1. Ga3Zr deposited on amorphous SiO2: r2SCAN with HSE06 band edges (remark: a learned potential made the glass; doubtful) hole barrier 5.06 eV
2. HfSb deposited on amorphous Al2O3: r2SCAN with HSE06 band edges (remark: a learned potential made the glass; doubtful) hole barrier 4.37 eV
3. Pnma PdGe(101) on top of Fm-3m PbS(111): r2SCAN+rVV10 with HSE06 band edges (remark: this method failed a lab check: a barrier's change between two metals on one substrate) hole barrier 0.119 eV
4. Pt3Sc deposited on amorphous SiO2: r2SCAN with HSE06 band edges (remark: a learned potential made the glass; doubtful) hole barrier 4.78 eV
5. NiTi on amorphous ZrO2: r2SCAN with HSE06 band edges (remark: a learned potential made the glass; doubtful) hole barrier 4.05 eV
6. TiW on amorphous HfO2: r2SCAN with HSE06 band edges (remark: a learned potential made the glass; doubtful) hole barrier 4.22 eV
7. Bi3Cu deposited on amorphous HfO2: r2SCAN with HSE06 band edges (remark: a learned potential made the glass; doubtful) hole barrier 3.40 eV
8. amorphous Al0.8La0.2O1.5/GaN interface: r2SCAN with hybrid band edges (remark: a learned potential made the glass) hole barrier 1.23 eV
9. Ti3Cd deposited on amorphous Al2O3: r2SCAN with HSE06 band edges (remark: a learned potential made the glass; doubtful) hole barrier 4.63 eV
10. OsRu deposited on amorphous Al2O3: r2SCAN with HSE06 band edges (remark: a learned potential made the glass; doubtful) hole barrier 3.74 eV
11. LuMo deposited on amorphous HfO2: r2SCAN with HSE06 band edges (remark: a learned potential made the glass; doubtful) hole barrier 4.46 eV
12. amorphous Si0.6Zn0.4O1.6/GaN interface: r2SCAN with hybrid band edges (remark: a learned potential made the glass) hole barrier 1.56 eV